Calculated properties

Crystal & Symmetry & Functional & Formation enthalpy [eV/atom] & experiment \\
\hline
Ga$_2$N & #160 & r2SCAN & -0.35 & - \\
Li48MoO22N & Pm & r2SCAN & -1.65 & - \\
LaAs$_2$ & #14 & r²SCAN+rVV10 & -1.25 & - \\
Na$_2$CaPd$_2$ & #71 & r2SCAN & -0.28 & - \\
BeO & #225 & r2SCAN & -2.47 & BeO (P63mc): formation enthalpy -611 kJ/mol (298 K) \\
Lu6PtI10 & P-1 & r²SCAN+rVV10 & -1.39 & - \\
K$_4$CuAgBi$_2$ & #12 & r²SCAN+rVV10 & -0.34 & - \\
Te$_2$SO$_7$ & #31 & r²SCAN+D4 & -1.25 & - \\